Simulation summary

1. clean AlN(10$\bar{1}$0) surface, ordered monolayer of the carboxylic acid C7HF5O2 (R-COOH → RCOO* + H*, R = pentafluorophenyl, H* on a surface anion), 2-molecule cell, 2.59 molecules/nm²: rev-vdW-DF2 mean number of bonds to the surface 2 per molecule, mean bond length from the molecule's O to the surface's Al 1.89 Å
2. ZrAl3 (I4/mmm), D023 structure, in shear on (001) along [110], other stresses relaxed: DFT-r2SCAN distance between the Al-Al neighbours that the load stretches most (at 0% shear strain) 2.929 Å, distance between the Al-Al neighbours that the load stretches most (at 1.4% shear strain) 2.945 Å, distance between the Al-Al neighbours that the load stretches most (at 3.5% shear strain) 2.970 Å, distance between the Al-Al neighbours that the load stretches most (at 7% shear strain) 3.017 Å, distance between the Al-Al neighbours that the load stretches most (at 10.5% shear strain) 3.071 Å, distance between the Al-Al neighbours that the load stretches most (at 14% shear strain) 3.130 Å
3. bimolecular gas-phase exchange GaH$_{2}$(CH$_{3}$) + AlH$_{3}$ → GaH$_{3}$ + AlH$_{2}$(CH$_{3}$): transition-state theory with Eckart tunneling on ωB97M-V//ωB97X-D3(BJ) (remark: not checked against measurements; overstated, as the saddle lies below the reactants; the pair may be trapped as a complex) log10 of the rate constant in cm³ molecule⁻¹ s⁻¹ (100 °C, high-pressure limit) -9.4, log10 of the rate constant in cm³ molecule⁻¹ s⁻¹ (200 °C, high-pressure limit) -9.7, log10 of the rate constant in cm³ molecule⁻¹ s⁻¹ (300 °C, high-pressure limit) -10.2, log10 of the rate constant in cm³ molecule⁻¹ s⁻¹ (400 °C, high-pressure limit) -10.6
4. β-trisilicon tetranitride, defect pair of Si on the N site and Si-site Hf, most stable configuration of each charge state: DFT-HSE06 (remark: the pair may not be bound; the supercell may bias an open shell's anisotropy; not checked against measurements) transition level above the valence band top at a hydrostatic volume change of -1.5% (0/-1) 3.374 eV, transition level above the valence band top at a hydrostatic volume change of +1.5% (0/-1) 3.372 eV, transition level above the valence band top at -2% biaxial strain in the (001) plane (0/-1) 3.329 eV, transition level above the valence band top at +2% biaxial strain in the (001) plane (0/-1) 3.409 eV, transition level above the valence band top at -1% strain under uniaxial stress along [100] in the most favourable orientation (0/-1) 3.352 eV, transition level above the valence band top at +1% strain under uniaxial stress along [100] in the most favourable orientation (0/-1) 3.363 eV
5. bare (100)-oriented copper surface, N atom (in C6H16NSi; bonded to 2 C and Si) of reacted SiH3(NiPr2) (split into C6H16NSi (on Cu) and H (on Cu)), θ = 0.99 nm⁻²: RPBE ΔSCF on r2SCAN+rVV10 geometries (remark: its lab check passed, but had no case like this; other products may be lower) core-level N 1s binding energy (from the Fermi level, calibrated to one measured line) 397.97 eV
6. amorphous In-Ga-Zn oxide (In:Ga:Zn = 5:1:6), In atom (neighbours O at 2.10, 2.15, 2.27, 2.29 and 2.38 Å; H at 2.02 Å; nearest metal In at 3.31 Å; 2.02 Å from the defect) at an O vacancy holding one H (charge 0; as H on metal; the missing O was bonded to 2 In and 2 Zn; nearest metals In at 1.6 Å, In at 2.1 Å, Zn at 2.3 Å, Zn at 3.1 Å and Zn at 3.5 Å): HSE06 on r2SCAN geometries (remark: not checked against measurements; a learned potential made the glass; it may ionize in a larger cell; this method's Ga and In couplings were 30 to 70% too small in two measured radicals; the isotropic part lacks core polarization; this form is never the stable one in HSE06) isotropic ¹¹⁵In hyperfine coupling 50.1 MHz, principal ¹¹⁵In hyperfine value (smallest in size) 44.1 MHz, principal ¹¹⁵In hyperfine value (middle in size) 44.5 MHz, principal ¹¹⁵In hyperfine value (largest in size) 61.7 MHz
7. amorphous phase of In-Ga-Zn-O with 3:1:1 cation stoichiometry, Zn atom (bonded to 4 O; 2.69 Å from the defect) at interstitial H (charge -1; as a hydroxyl; nearest metals Zn at 2.4 Å, Zn at 2.7 Å, In at 2.7 Å, In at 2.9 Å and In at 2.9 Å): LAK on r2SCAN geometries (remark: such values missed their lab check; a learned potential made the glass; metals trap two of the electrons, and in HSE06 such forms are almost never as stable as charge +1; includes a lasting rearrangement of the glass) quadrupole coupling C_Q of ⁶⁷Zn -15.3 MHz
8. monoclinic (P21/c) Hf0.5Zr0.5O2 with Ga on 3.12% of the cation sites and F on 1.56% of the anion sites, stress-free, one quasi-random Zr16Hf15GaO63F cell: DFT-HSE06 (remark: not checked against measurements) mean optical permittivity 4.35
9. CoSi$_{2}$ (cobalt disilicide) (Fm$\bar{3}$m, #225), Co-site Pd, chemical-potential range limited by precipitation of the pure elements or by vacancies forming spontaneously, without other compounds as competing phases: optB86b-vdW on r2SCAN geometries (remark: not checked against measurements) solution energy (Co-rich, Pd from bulk Pd) 0.72 eV, solution energy (Si-rich, Pd from bulk Pd) -0.62 eV
10. α-quartz GeO2 (P3121), Ir on Ge's site: DFT-r2SCAN (remark: this charge state isn't settled) distance from the Ir atom to its nearest neighbour, O (charge +3) 1.70 Å, displacement of the Ir atom from the lattice site (charge +3) 0.49 Å, distance from the Ir atom to its nearest neighbour, O (charge +2) 1.71 Å, displacement of the Ir atom from the lattice site (charge +2) 0.35 Å, distance from the Ir atom to its nearest neighbour, O (charge +1) 1.81 Å, displacement of the Ir atom from the lattice site (charge +1) 0.32 Å
11. α-aluminum(III) oxide (R$\bar{3}$c, #167), defect pair of an interstitial H atom and Al-site Ga, spin state with total moment 0 μB for defect charge +1 and 1 μB for defect charge 0, metastable form of the defect at charge +1: DD-r2SCAN (remark: one charge is never the lowest (negative U); from an extrapolated curve; such values missed their lab check) relaxation energy (charge 0, from the geometry of charge +1) 4.30 eV
12. reaction Mo(N(CH3)2)4* → Mo(N(CH3)2)3* + N(CH3)2* on Mo(110) precovered with 5.7 CH3 per nm², supercell area of 1.75 nm²: harmonic transition-state theory on RPBE//rev-vdW-DF2 (remark: any barrier to entering the layer is left out; may be too fast, as any rise to the separated fragments isn't counted) log10 of the reaction probability per collision from the gas (300 °C, if the layer doesn't block it) -47.4
13. (Zn, Zr) co-doped layered hexagonal GaN with 8.33% Zn and 8.33% Zr on the cation sites, layers held flat, pinned to the wurtzite polymorph's (0001) surface mesh, biaxial in-plane strain of +2%, cation disorder from a single Ga$_{40}$Zn$_{4}$Zr$_{4}$N$_{48}$ SQS: DFT-r2SCAN (remark: not checked against measurements) energy relative to the wurtzite film 358.3 meV per formula unit
14. gas-phase protolysis Ni(tmeda)Cl2 + H2O2 → Ni(tmeda)(OOH)Cl + HCl, tmeda: tetramethylethylenediamine: collision-limit rate theory on PW6B95-D3(BJ)//ωB97X-D3(BJ) (remark: the same calculation in ωB97M-V missed its lab check on rates; no saddle was found, and the real rate may be far lower) log10 of an upper bound on the rate constant in cm³ molecule⁻¹ s⁻¹ (100 °C, high-pressure limit) -20.6, log10 of an upper bound on the rate constant in cm³ molecule⁻¹ s⁻¹ (200 °C, high-pressure limit) -18.4, log10 of an upper bound on the rate constant in cm³ molecule⁻¹ s⁻¹ (300 °C, high-pressure limit) -16.9, log10 of an upper bound on the rate constant in cm³ molecule⁻¹ s⁻¹ (400 °C, high-pressure limit) -15.9
15. gaseous NiH(acac), name: (acetylacetonato)hydridonickel: G0W0@ωB97X-D3(BJ)//ωB97X-D3(BJ) (remark: not checked against measurements) binding energy of occupied level 1 (counted from the highest, with levels of like energy grouped) 9.0 eV, binding energy of occupied level 2 (counted from the highest, with levels of like energy grouped) 9.1 eV, binding energy of occupied level 3 (counted from the highest, with levels of like energy grouped) 9.7 eV, binding energy of occupied level 4 (counted from the highest, with levels of like energy grouped) 9.7 eV, binding energy of occupied level 5 (counted from the highest, with levels of like energy grouped) 10.1 eV, binding energy of occupied level 6 (counted from the highest, with levels of like energy grouped) 10.2 eV
16. vacant O site near the junction of SiO$_{2}$ with the (111) surface of Si, in a-SiO$_{2}$ 3.3 Å from interface 1, at a site bound to 2 Si, Fermi energy at the Si valence-band edge, against the isolated O$_{2}$ molecule: DFT-HSE06 (remark: one site in one model; not checked against measurements) formation energy (charge 0) 4.90 eV
17. amorphous phase of In-Ga-Zn-O with 2:3:1 cation stoichiometry, O atom (bonded to 1 In and 2 Ga; 3.26 Å from the defect) at an O vacancy (charge 0; the missing O was bonded to 2 In and 2 Ga; nearest metals Ga at 1.6 Å, In at 1.8 Å, In at 2.5 Å, Ga at 2.8 Å and Zn at 2.9 Å): DFT-r2SCAN (remark: not checked against measurements; a learned potential made the glass; with the core hole its sign may differ) initial-state O 1s binding-energy shift (relative to its element's mean in the defect-free film) 0.23 eV, initial-state O 1s binding-energy shift (relative to the same atom without the defect) 0.22 eV
18. Ru(0001) with no preadsorbed species, band of the Al-C stretch of CH3 bonded to Al (one mode per cell) at the reacting site after the step AlMe2(OiPr) → AlMe(OiPr)* + Me*, 1.0 nm² surface cell: r2SCAN+rVV10 (remark: the product may have lower forms) mean length of the stretching bonds 1.958 Å, Cartesian force constant between the bond's two atoms (along the bond) 11.4 eV/Å², share of the named motion in the band 75 %
19. alpha-quartz SiO2 (P3221), Sn on Si's site next to interstitial Li, in its lowest form at each charge: DFT-HSE06 (remark: not checked against measurements) transition level above valence band (+1/0) 4.69 eV, pressure coefficient of the transition level's height above the valence band (+1/0) 125 meV/GPa, pressure coefficient of the transition level's depth below the conduction band (+1/0) -20 meV/GPa
20. indium zinc oxide (amorphous, 1 In per 5 Zn), Zn atom (neighbours O at 1.95, 2.01, 2.04 and 2.05 Å; nearest metal Zn at 2.78 Å; 2.26 Å from the defect) at an O vacancy with one H 2.7 Å away (charge 0; as H on metal; the missing O was bonded to 1 In and 2 Zn; the metals nearest to the vacant site are In at 1.7 Å, Zn at 2.2 Å, Zn at 2.5 Å, Zn at 2.6 Å and Zn at 3.1 Å): DFT-r2SCAN (remark: a learned potential made the glass; this form is never the stable one in HSE06) net s spin on the atom (in its PAW sphere) -0.001 electrons, net p spin on the atom (in its PAW sphere) -0.001 electrons, net d spin on the atom (in its PAW sphere) 0.003 electrons
21. BN (F-43m), C on B's site next to a vacancy of B, charge +1, spin 3/2, about Cs symmetry, nucleus: B with 4 N at 1.53 to 1.58 Å, 1.53 Å from the atom with the most spin, mean of 4 alike: r2SCAN on HSE06 geometries quadrupole coupling eQVzz/h of ¹¹B 0.30 MHz, net spin on the atom (in its Voronoi cell) -0.007 electrons
22. Ga$_{2}$O$_{3}$ (amorphous), O atom (bonded to 3 Ga; 2.38 Å from the defect) at an O vacancy with one H 2.1 Å away (charge -1; as H on metal; the missing O was bonded to 3 Ga; the metals nearest to the vacant site are Ga at 1.4 Å, Ga at 1.6 Å, Ga at 2.2 Å, Ga at 3.2 Å and Ga at 3.6 Å): DFT-r2SCAN (remark: not checked against measurements; a learned potential made the glass; metals trap two of the electrons; without the cell's charged background, about 0.2 eV higher per unit of positive charge; with the core hole its sign may differ) initial-state O 1s binding-energy shift (relative to its element's mean in the defect-free film) -0.28 eV, initial-state O 1s binding-energy shift (relative to the same atom without the defect) -0.13 eV
23. migration of the complex of substitutional Cr and a vacancy on Ni sites along the Σ3 (111) symmetric tilt grain boundary about [1$\bar{1}$0] in CsCl-structured NiAl: DFT-PBEsol (remark: not checked against measurements) segregation energy from the same defect in bulk NiAl (negative if bound) -0.50 eV
24. clean InAs(001)-(2×4)β2, reaction PH2C(CH3)3(g) → PHC(CH3)3* + H* (dissociative adsorption; PHC(CH3)3 goes to the In atom and H to the As atom) at a threefold atom at the trench's edge and the dimer atom that it bears (bare In and bare As), 2.96 nm² supercell: transition-state theory on HSE06-D3(BJ)//r2SCAN+rVV10 (remark: r2SCAN+rVV10 missed its lab check on barriers) log10 of the rate constant of crossing the barrier in s⁻¹ (from the adsorbed state, 400 °C) 3.4, log10 of the rate constant of crossing the barrier in s⁻¹ (from the adsorbed state, 550 °C) 5.1, log10 of the rate constant of crossing the barrier in s⁻¹ (from the adsorbed state, 700 °C) 6.3